First-principles data

Formula	Case	Theory	E_⊥(Mo) at t = 109.38 fs [eV]	E_⊥(Mo) at t = 140.26 fs [eV]	E_⊥(Mo) at t = 182.36 fs [eV]	E_⊥(Mo) at t = 241.31 fs [eV]
clean Mo(110) surface after addition of 4.8 N/nm²	recoil ejection of Mo from the surface, Mo kicked along the outward surface normal with 10.45 eV, bonded by 10 Mo-Mo and 2 Mo-N bonds, 0.94 Å beneath the topmost atom, 0.84 nm² supercell, T = 0 K, single trajectory	r2SCAN molecular dynamics	1.80	0.86	0.47	0.31